First-principles data

[r2SCAN] cubic niobium aluminum telluride (Nb6AlTe) [F4_132]: logarithmic mean energy of the phonons that couple in r2SCAN = 17.4 meV, London penetration depth without defects in r2SCAN = 91 nm, coherence length without defects in r2SCAN = 14 nm, spread of the superconducting gap over the Fermi surface in r2SCAN = 27 %, product of λ and the phonons' mean square energy in r2SCAN = 360 meV²
[r2SCAN] Li2ZrHgCd2 [P4/mmm]: logarithmic mean energy of the phonons that couple in r2SCAN = 11.0 meV, London penetration depth without defects in r2SCAN = 44 nm, coherence length without defects in r2SCAN = 837 nm, product of λ and the phonons' mean square energy in r2SCAN = 136 meV², thermodynamic critical field at 0 K = 7 mT